We ran r²SCAN+rVV10 on tetrakis(dimethylamido)hafnium adsorbed on a full inhibitor layer of bis(dimethylamino)dimethylsilane (bound by SiMe2(NMe2)2 + H* → SiC4H12N* + C2H7N; 2.0 per nm²) on β-Si₃N₄(0001) surface terminated with 6.0 OH nm⁻² and 6.0 NH nm⁻² (1.50 nm² cell) (remark: the slab has a lower form) and found that its shortest distance from the molecule's Hf to an inhibitor's H is 3.40 Å, its height of the precursor's Hf above the undisturbed layer's top heavy atom is 3.9 Å and its net Bader charge of the adsorbed molecule is 0.01 e.